At the DFT (PBE) level, a Zn-on-In substitution in ZB InAs (1 in 16) shows a cell parameter a of 6.153 Å, an average distance from the impurity site to the 4 nearest atoms of 2.509 Å and a lattice volume change on a per-atom basis of -1.663 %.